GaAlO3 (Cm) by MACE-MPA-0+D3(BJ) (machine-learned potential) => enthalpy of formation -2.65 eV per atom
Pd2Ni5 (C2/m), (100) surface, 8.3 Å film by revPBE (remark: doubtful: it includes the strain energy of another functional's geometry) => surface energy 1.79 J m⁻²
NaAlAsI (Fmmm), (110) surface, 14.7 Å film by HSE06@PBE => conduction band minimum below the vacuum level 3.40 eV
MoFePtNi (P4mm) by PBE => length of lattice vector a 2.686 Å, lattice constant c 7.514 Å, crystal density 12.42 g/cm3, mean nearest-neighbour (NN) spacing 2.603 Å, shortest interatomic distance d_min 2.542 Å
In2GaP3 (Imm2), (010) surface, 12.1 Å film by WC => conduction band minimum below the vacuum level 3.95 eV
Ga₂AlN₃ (Cm), V_{N}⁰ center (site 3 of 6), 36 atoms per supercell, pure elements as reference by PBE => formation energy 3.53 eV
Sb₂SSeI₂ (Pmn2₁), V_{S}⁰ center, 24 atoms per supercell, pure elements as reference by PET-MAD-S 1.6 (machine-learned potential) (remark: doubtful: it includes the strain energy of another functional's geometry) => formation energy 1.41 eV
WHfMo₂S₅Se₃ (Pm) by SevenNet-l3i5 (machine-learned potential) (remark: doubtful: it includes the strain energy of another functional's geometry) => E_mix (ref. WMo₃S₅Se₃ and WHf₃S₅Se₃, both Pm) 24.81 meV atom⁻¹
GeO2 (Pa-3), (001) surface, 9.5 Å film by r2SCAN => conduction band minimum below the vacuum level 5.44 eV
BiSbSeTe₂ (Cm), (010)-oriented surface, 4.2-Å-thick slab by PBE => ionization potential 5.04 eV
TiSSe (P3m1), sheet, 1 layer by LDA (remark: doubtful: it includes the strain energy of another functional's geometry) => enthalpy of formation -1.25 eV per atom
half-Heusler YAuPb, (110)-oriented surface, 11.9-Å-thick slab by rev-vdW-DF2 => electron work function 4.14 eV